DFT results

Task: estimate the r²SCAN+rVV10 result for KNaGa2Ti4O12 in P21/m.
Answer: bulk modulus B 80 GPa

Q: What does r²SCAN+rVV10 give for La4Au2Bi in I-42d?
A: The bulk modulus B is 50 GPa.

Q: What does r2SCAN give for Ti18O17N13 in Amm2?
A: The bulk modulus B is 200 GPa.

Task: estimate the r2SCAN result for Ta2V3Si in P63/mmc.
Answer: bulk modulus B 206 GPa

Q: What does r²SCAN+U+rVV10 give for TlFe(CO3)(SeO3) in R3?
A: The bulk modulus B is 47 GPa.

In experiments on PbO2 (rutile type, P42/mnm), the bulk modulus is 175 GPa.
Q: What does r2SCAN give for PbO2 in Pbca?
A: The bulk modulus B is 137 GPa.

Task: estimate the r2SCAN result for Sr3LaBiSe3 in I-43m.
Answer: bulk modulus B 45 GPa

Q: What does r2SCAN give for AcPt2As2 in Pnma?
A: The bulk modulus B is 107 GPa.

Task: estimate the r2SCAN result for Sc3Se3S in I4132.
Answer: bulk modulus B 63 GPa

Q: What does r2SCAN give for Ti6Ru2C5 in R-3m?
A: The bulk modulus B is 243 GPa.

Q: What does r²SCAN+U give for Ti9GeO20 in I-4?
A: The bulk modulus B is 197 GPa.

Q: What does r²SCAN+rVV10 give for HgF2·H2O in P21?
A: The bulk modulus B is 54 GPa.

Q: What does r2SCAN give for AlSi2C2N in Pmn21?
A: The bulk modulus B is 221 GPa.

Q: What does r2SCAN give for Ba2Mg2As2Se in R-3m?
A: The bulk modulus B is 46 GPa.

Q: What does LDA give for NbPt7B in P4/mcc?
A: The bulk modulus B is 269 GPa.

Q: What does r2SCAN give for Mg4Al6O13 in I-43m?
A: The bulk modulus B is 115 GPa.